Relaxed structures from a DFT study of SiHCl3 adsorbed on hydroxylated rutile SnO2(110), with 4.7 terminal OH and 4.7 bridging OH per nm²

They can include metastable forms and reference structures, such as a clean host or a free molecule. Learned potentials proposed many of the starting structures, and made any amorphous part.

A slab (Cl3H25O108SiSn48), relaxed in r2SCAN+rVV10 with the first 90 atoms held:
185
Lattice="11.7086 0 0 4.0184 10.9974 0 0 0 36" pbc="T T F"
H 0.828 0.143 5.003
H 3.453 1.976 5.006
H 6.062 3.806 5
H 8.692 5.643 5.003
H 11.317 7.475 5.007
H 13.927 9.304 5.001
O 2.922 1.295 5.444
O 5.537 3.125 5.444
O 8.164 4.962 5.444
O 10.786 6.794 5.445
O 13.402 8.622 5.445
O 4.319 10.459 5.444
H 6.565 1.755 5.693
H 9.187 3.588 5.692
H 11.807 5.422 5.694
H 2.718 7.256 5.695
H 5.341 9.089 5.694
H 7.963 10.921 5.693
O 7.095 1.01 6.107
O 9.716 2.843 6.107
O 12.337 4.676 6.109
O 3.249 6.51 6.108
O 5.871 8.343 6.108
O 8.492 10.176 6.108
O 9.669 0.12 7.24
O 12.29 1.953 7.241
O 3.202 3.786 7.242
O 5.824 5.619 7.24
O 8.445 7.452 7.241
O 11.066 9.284 7.242
Sn 2.659 1.777 7.392
Sn 5.279 3.61 7.392
Sn 7.901 5.443 7.391
Sn 10.522 7.275 7.392
Sn 13.143 9.109 7.392
Sn 4.056 10.942 7.392
Sn 8.5 1.793 7.465
Sn 11.122 3.626 7.466
Sn 2.034 5.459 7.466
Sn 4.655 7.292 7.465
Sn 7.277 9.125 7.465
Sn 9.898 10.958 7.466
O 4.719 1.633 7.638
O 7.339 3.466 7.635
O 9.961 5.299 7.638
O 12.582 7.132 7.638
O 3.494 8.965 7.635
O 6.116 10.798 7.637
O 7.262 0.776 8.745
O 9.883 2.609 8.745
O 12.504 4.442 8.746
O 3.417 6.274 8.745
O 6.038 8.107 8.745
O 8.659 9.94 8.746
O 11.658 0.071 9.449
O 2.571 1.904 9.449
O 5.192 3.738 9.449
O 7.813 5.571 9.449
O 10.434 7.403 9.45
O 13.056 9.236 9.45
Sn 1.314 0.911 10.747
O 5.114 1.058 10.712
Sn 3.936 2.744 10.747
O 7.735 2.891 10.712
Sn 6.556 4.577 10.747
O 10.356 4.724 10.713
Sn 9.178 6.41 10.747
O 12.977 6.557 10.713
Sn 11.799 8.243 10.747
O 3.89 8.39 10.713
Sn 14.42 10.076 10.748
O 6.511 10.223 10.714
Sn 7.173 0.904 10.802
Sn 9.794 2.737 10.802
Sn 12.415 4.57 10.802
Sn 3.328 6.403 10.802
Sn 5.949 8.236 10.802
Sn 8.57 10.069 10.803
O 9.226 0.759 10.857
O 11.847 2.592 10.857
O 2.76 4.425 10.857
O 5.381 6.258 10.858
O 8.002 8.091 10.858
O 10.623 9.924 10.857
O 2.657 1.782 12.054
O 5.278 3.615 12.054
O 7.899 5.448 12.054
O 10.52 7.28 12.055
O 13.141 9.114 12.055
O 4.054 10.947 12.054
O 7.123 0.976 12.848
O 9.743 2.808 12.848
O 12.365 4.642 12.847
O 3.279 6.475 12.847
O 5.899 8.308 12.848
O 8.52 10.141 12.849
O 9.642 0.165 14.045
O 12.263 1.998 14.043
O 3.175 3.83 14.044
O 5.797 5.664 14.045
O 8.418 7.496 14.045
O 11.038 9.329 14.045
Sn 11.695 0.019 14.1
Sn 2.607 1.852 14.1
Sn 5.229 3.686 14.1
Sn 7.85 5.519 14.101
Sn 10.471 7.351 14.102
Sn 13.092 9.184 14.1
Sn 5.845 0.013 14.156
O 4.667 1.699 14.189
Sn 8.466 1.846 14.155
O 7.288 3.532 14.191
Sn 11.086 3.678 14.153
O 9.909 5.364 14.191
Sn 13.709 5.512 14.152
O 12.53 7.197 14.191
Sn 4.622 7.345 14.156
O 3.442 9.03 14.19
Sn 7.242 9.177 14.155
O 6.064 10.863 14.191
O 12.453 4.516 15.449
O 3.365 6.348 15.45
O 7.212 0.849 15.452
O 9.831 2.683 15.452
O 5.988 8.183 15.454
O 8.607 10.014 15.454
O 11.61 0.146 16.156
O 2.518 1.977 16.156
O 5.141 3.812 16.155
O 7.763 5.647 16.158
O 10.382 7.477 16.161
O 13.002 9.311 16.156
O 5.064 1.121 17.253
O 7.685 2.953 17.266
O 10.305 4.786 17.267
O 12.927 6.619 17.265
O 3.837 8.45 17.255
O 6.462 10.284 17.277
Sn 1.281 0.96 17.439
Sn 3.903 2.793 17.434
Sn 6.523 4.625 17.435
Sn 9.145 6.459 17.442
Sn 11.767 8.291 17.438
Sn 14.388 10.125 17.432
Sn 7.123 0.976 17.509
Sn 9.744 2.809 17.51
Sn 12.367 4.639 17.504
Sn 3.278 6.475 17.506
Sn 5.898 8.307 17.513
Sn 8.521 10.143 17.511
O 9.2 0.801 17.664
O 11.82 2.632 17.659
O 2.736 4.467 17.657
O 5.354 6.298 17.659
O 7.977 8.135 17.675
O 10.598 9.963 17.66
O 2.685 1.748 18.794
O 5.309 3.573 18.793
O 7.927 5.406 18.796
O 10.558 7.233 18.8
O 13.176 9.076 18.791
O 4.083 10.905 18.793
H 3.217 1.004 19.209
H 5.841 2.825 19.203
H 8.458 4.662 19.212
H 11.094 6.483 19.204
H 13.704 8.331 19.209
H 4.611 10.155 19.204
O 6.849 1.452 19.457
O 9.486 3.293 19.46
O 12.115 5.118 19.451
O 3.024 6.961 19.457
O 5.6 8.768 19.459
O 8.285 10.672 19.451
H 6.288 0.781 19.875
H 8.964 2.611 19.905
H 11.573 4.447 19.891
H 2.498 6.282 19.902
H 5.028 8.098 19.863
H 7.852 9.968 19.954
Cl 8.179 7.815 21.332
Cl 11.053 9.514 21.398
Cl 10.975 6.336 22.328
Si 9.94 8.084 22.311
H 9.665 8.493 23.692

A slab (Cl3H25O108SiSn48), relaxed in r2SCAN+rVV10 with the first 90 atoms held:
185
Lattice="11.7086 0 0 4.0184 10.9974 0 0 0 36" pbc="T T F"
H 0.828 0.143 5.003
H 3.453 1.976 5.006
H 6.062 3.806 5
H 8.692 5.643 5.003
H 11.317 7.475 5.007
H 13.927 9.304 5.001
O 2.922 1.295 5.444
O 5.537 3.125 5.444
O 8.164 4.962 5.444
O 10.786 6.794 5.445
O 13.402 8.622 5.445
O 4.319 10.459 5.444
H 6.565 1.755 5.693
H 9.187 3.588 5.692
H 11.807 5.422 5.694
H 2.718 7.256 5.695
H 5.341 9.089 5.694
H 7.963 10.921 5.693
O 7.095 1.01 6.107
O 9.716 2.843 6.107
O 12.337 4.676 6.109
O 3.249 6.51 6.108
O 5.871 8.343 6.108
O 8.492 10.176 6.108
O 9.669 0.12 7.24
O 12.29 1.953 7.241
O 3.202 3.786 7.242
O 5.824 5.619 7.24
O 8.445 7.452 7.241
O 11.066 9.284 7.242
Sn 2.659 1.777 7.392
Sn 5.279 3.61 7.392
Sn 7.901 5.443 7.391
Sn 10.522 7.275 7.392
Sn 13.143 9.109 7.392
Sn 4.056 10.942 7.392
Sn 8.5 1.793 7.465
Sn 11.122 3.626 7.466
Sn 2.034 5.459 7.466
Sn 4.655 7.292 7.465
Sn 7.277 9.125 7.465
Sn 9.898 10.958 7.466
O 4.719 1.633 7.638
O 7.339 3.466 7.635
O 9.961 5.299 7.638
O 12.582 7.132 7.638
O 3.494 8.965 7.635
O 6.116 10.798 7.637
O 7.262 0.776 8.745
O 9.883 2.609 8.745
O 12.504 4.442 8.746
O 3.417 6.274 8.745
O 6.038 8.107 8.745
O 8.659 9.94 8.746
O 11.658 0.071 9.449
O 2.571 1.904 9.449
O 5.192 3.738 9.449
O 7.813 5.571 9.449
O 10.434 7.403 9.45
O 13.056 9.236 9.45
Sn 1.314 0.911 10.747
O 5.114 1.058 10.712
Sn 3.936 2.744 10.747
O 7.735 2.891 10.712
Sn 6.556 4.577 10.747
O 10.356 4.724 10.713
Sn 9.178 6.41 10.747
O 12.977 6.557 10.713
Sn 11.799 8.243 10.747
O 3.89 8.39 10.713
Sn 14.42 10.076 10.748
O 6.511 10.223 10.714
Sn 7.173 0.904 10.802
Sn 9.794 2.737 10.802
Sn 12.415 4.57 10.802
Sn 3.328 6.403 10.802
Sn 5.949 8.236 10.802
Sn 8.57 10.069 10.803
O 9.226 0.759 10.857
O 11.847 2.592 10.857
O 2.76 4.425 10.857
O 5.381 6.258 10.858
O 8.002 8.091 10.858
O 10.623 9.924 10.857
O 2.657 1.782 12.054
O 5.278 3.615 12.054
O 7.899 5.448 12.054
O 10.52 7.28 12.055
O 13.141 9.114 12.055
O 4.054 10.947 12.054
O 7.123 0.976 12.848
O 9.743 2.809 12.847
O 12.366 4.642 12.847
O 3.278 6.475 12.848
O 5.899 8.308 12.849
O 8.519 10.14 12.849
O 9.643 0.166 14.044
O 12.262 1.997 14.043
O 3.176 3.831 14.046
O 5.797 5.664 14.043
O 8.417 7.496 14.045
O 11.039 9.329 14.045
Sn 11.695 0.019 14.101
Sn 2.607 1.852 14.099
Sn 5.229 3.686 14.099
Sn 7.849 5.518 14.1
Sn 10.47 7.351 14.1
Sn 13.092 9.185 14.1
Sn 5.844 0.013 14.154
O 4.666 1.7 14.191
Sn 8.467 1.847 14.155
O 7.288 3.532 14.188
Sn 11.087 3.678 14.152
O 9.909 5.364 14.192
Sn 13.709 5.513 14.154
O 12.53 7.197 14.189
Sn 4.622 7.345 14.155
O 3.443 9.031 14.191
Sn 7.241 9.177 14.157
O 6.063 10.863 14.19
O 7.212 0.85 15.45
O 12.454 4.512 15.449
O 9.833 2.685 15.454
O 3.366 6.352 15.453
O 5.985 8.181 15.457
O 8.607 10.015 15.453
O 11.608 0.146 16.16
O 2.517 1.976 16.155
O 5.144 3.816 16.155
O 7.759 5.646 16.157
O 10.382 7.479 16.155
O 13.008 9.311 16.154
O 12.92 6.617 17.248
O 5.064 1.118 17.256
O 7.685 2.954 17.26
O 10.31 4.787 17.272
O 3.842 8.452 17.279
O 6.459 10.284 17.268
Sn 1.282 0.959 17.441
Sn 3.905 2.789 17.424
Sn 6.525 4.627 17.441
Sn 9.146 6.459 17.435
Sn 11.767 8.294 17.432
Sn 14.387 10.127 17.439
Sn 7.124 0.975 17.505
Sn 9.743 2.811 17.513
Sn 12.368 4.64 17.503
Sn 3.272 6.479 17.511
Sn 5.901 8.306 17.517
Sn 8.52 10.14 17.511
O 9.201 0.802 17.66
O 11.822 2.634 17.666
O 2.738 4.465 17.65
O 5.347 6.297 17.68
O 7.978 8.132 17.659
O 10.598 9.966 17.657
O 2.69 1.751 18.794
O 5.317 3.552 18.788
O 7.934 5.411 18.792
O 10.55 7.247 18.793
O 13.168 9.079 18.79
O 4.084 10.909 18.799
H 3.223 1.01 19.215
H 5.858 2.798 19.19
H 8.462 4.665 19.211
H 11.081 6.508 19.211
H 13.701 8.327 19.2
H 4.61 10.166 19.22
O 6.862 1.471 19.449
O 9.479 3.296 19.459
O 12.147 5.141 19.455
O 2.936 6.941 19.457
O 5.666 8.799 19.465
O 8.265 10.63 19.456
H 13.994 6.313 19.811
H 6.325 0.806 19.903
H 8.947 2.62 19.902
H 11.652 4.46 19.932
H 7.73 9.955 19.899
H 5.217 8.096 19.954
H 3.219 4.371 20.305
Cl 5.651 5.586 21.369
Si 4.01 4.393 21.532
Cl 4.604 2.494 21.97
Cl 2.841 5.096 23.041

A slab (Cl3H25O108SiSn48), relaxed in r2SCAN+rVV10 with the first 90 atoms held:
185
Lattice="11.7086 0 0 4.0184 10.9974 0 0 0 36" pbc="T T F"
H 0.828 0.143 5.003
H 3.453 1.976 5.006
H 6.062 3.806 5
H 8.692 5.643 5.003
H 11.317 7.475 5.007
H 13.927 9.304 5.001
O 2.922 1.295 5.444
O 5.537 3.125 5.444
O 8.164 4.962 5.444
O 10.786 6.794 5.445
O 13.402 8.622 5.445
O 4.319 10.459 5.444
H 6.565 1.755 5.693
H 9.187 3.588 5.692
H 11.807 5.422 5.694
H 2.718 7.256 5.695
H 5.341 9.089 5.694
H 7.963 10.921 5.693
O 7.095 1.01 6.107
O 9.716 2.843 6.107
O 12.337 4.676 6.109
O 3.249 6.51 6.108
O 5.871 8.343 6.108
O 8.492 10.176 6.108
O 9.669 0.12 7.24
O 12.29 1.953 7.241
O 3.202 3.786 7.242
O 5.824 5.619 7.24
O 8.445 7.452 7.241
O 11.066 9.284 7.242
Sn 2.659 1.777 7.392
Sn 5.279 3.61 7.392
Sn 7.901 5.443 7.391
Sn 10.522 7.275 7.392
Sn 13.143 9.109 7.392
Sn 4.056 10.942 7.392
Sn 8.5 1.793 7.465
Sn 11.122 3.626 7.466
Sn 2.034 5.459 7.466
Sn 4.655 7.292 7.465
Sn 7.277 9.125 7.465
Sn 9.898 10.958 7.466
O 4.719 1.633 7.638
O 7.339 3.466 7.635
O 9.961 5.299 7.638
O 12.582 7.132 7.638
O 3.494 8.965 7.635
O 6.116 10.798 7.637
O 7.262 0.776 8.745
O 9.883 2.609 8.745
O 12.504 4.442 8.746
O 3.417 6.274 8.745
O 6.038 8.107 8.745
O 8.659 9.94 8.746
O 11.658 0.071 9.449
O 2.571 1.904 9.449
O 5.192 3.738 9.449
O 7.813 5.571 9.449
O 10.434 7.403 9.45
O 13.056 9.236 9.45
Sn 1.314 0.911 10.747
O 5.114 1.058 10.712
Sn 3.936 2.744 10.747
O 7.735 2.891 10.712
Sn 6.556 4.577 10.747
O 10.356 4.724 10.713
Sn 9.178 6.41 10.747
O 12.977 6.557 10.713
Sn 11.799 8.243 10.747
O 3.89 8.39 10.713
Sn 14.42 10.076 10.748
O 6.511 10.223 10.714
Sn 7.173 0.904 10.802
Sn 9.794 2.737 10.802
Sn 12.415 4.57 10.802
Sn 3.328 6.403 10.802
Sn 5.949 8.236 10.802
Sn 8.57 10.069 10.803
O 9.226 0.759 10.857
O 11.847 2.592 10.857
O 2.76 4.425 10.857
O 5.381 6.258 10.858
O 8.002 8.091 10.858
O 10.623 9.924 10.857
O 2.657 1.782 12.054
O 5.278 3.615 12.054
O 7.899 5.448 12.054
O 10.52 7.28 12.055
O 13.141 9.114 12.055
O 4.054 10.947 12.054
O 7.123 0.976 12.848
O 9.744 2.808 12.848
O 12.364 4.642 12.848
O 3.277 6.475 12.847
O 5.9 8.309 12.848
O 8.52 10.14 12.849
O 9.641 0.164 14.045
O 12.264 1.998 14.044
O 3.175 3.831 14.042
O 5.796 5.663 14.043
O 8.418 7.497 14.045
O 11.039 9.329 14.045
Sn 11.695 0.02 14.1
Sn 2.608 1.853 14.1
Sn 5.228 3.685 14.1
Sn 7.849 5.518 14.099
Sn 10.471 7.351 14.1
Sn 13.092 9.184 14.101
Sn 5.845 0.013 14.155
O 4.667 1.699 14.191
Sn 8.466 1.846 14.156
O 7.287 3.532 14.189
Sn 11.087 3.678 14.154
O 9.908 5.364 14.191
Sn 13.708 5.511 14.154
O 12.53 7.197 14.191
Sn 4.621 7.345 14.151
O 3.442 9.03 14.191
Sn 7.242 9.178 14.157
O 6.064 10.863 14.19
O 7.21 0.849 15.453
O 9.834 2.682 15.452
O 12.453 4.516 15.452
O 3.366 6.35 15.45
O 5.985 8.18 15.45
O 8.61 10.016 15.455
O 11.606 0.146 16.155
O 2.523 1.98 16.155
O 5.138 3.812 16.157
O 7.76 5.646 16.155
O 10.382 7.479 16.157
O 13.004 9.309 16.159
O 5.065 1.119 17.276
O 7.685 2.954 17.25
O 10.306 4.786 17.267
O 12.926 6.619 17.264
O 3.839 8.451 17.271
O 6.458 10.283 17.252
Sn 1.284 0.961 17.432
Sn 3.903 2.793 17.441
Sn 6.524 4.625 17.436
Sn 9.143 6.457 17.434
Sn 11.763 8.292 17.437
Sn 14.388 10.126 17.436
Sn 7.124 0.979 17.511
Sn 9.744 2.808 17.51
Sn 12.365 4.642 17.509
Sn 3.279 6.473 17.505
Sn 5.9 8.308 17.506
Sn 8.519 10.14 17.514
O 9.201 0.798 17.658
O 11.822 2.634 17.663
O 2.733 4.467 17.662
O 5.354 6.3 17.664
O 7.976 8.13 17.657
O 10.598 9.968 17.673
O 2.687 1.74 18.793
O 5.308 3.579 18.795
O 7.93 5.406 18.793
O 10.549 7.238 18.792
O 13.181 9.059 18.799
O 4.09 10.909 18.788
H 3.215 0.989 19.205
H 5.84 2.835 19.212
H 8.462 4.659 19.204
H 11.079 6.494 19.207
H 13.72 8.297 19.183
H 4.617 10.166 19.209
O 6.897 1.513 19.45
O 9.471 3.285 19.457
O 12.113 5.13 19.459
O 3.002 6.952 19.457
O 5.653 8.797 19.457
O 8.216 10.604 19.458
H 8.91 2.614 19.875
H 11.596 4.447 19.91
H 2.461 6.27 19.881
H 5.147 8.11 19.913
H 7.647 9.932 19.863
H 6.492 0.806 19.971
Cl 10.802 9.633 21.321
Cl 9.678 0.287 21.404
H 13.405 8.425 21.586
Si 12.705 9.631 22.04
Cl 12.643 9.632 24.07
